- IrGa2 (space group Immm, no. 71): r²SCAN-L calculated energy band gap 0.0 eV
- ordered In0.25Ga0.75Te0.75S0.25 (space group P3m1, no. 156), (0001) plane strained biaxially by +1%: PET-OMAD-S+D3(BJ) (machine-learned potential) wavenumber of the lowest-lying optical phonon at the Brillouin zone centre (negative if imaginary) 23.49 cm-1